We ran the RPA on a reaction (on r²SCAN's orbitals) on dolomite-type MgSn(BO3)2 and found that its RPA average voltage vs. Li down to 1.5 V is 2.04 V.

When NaBiO2 (space group C2/c) is calculated with the RPA on a reaction (on r²SCAN's orbitals), the RPA average voltage vs. Li down to 1.5 V is 1.74 V.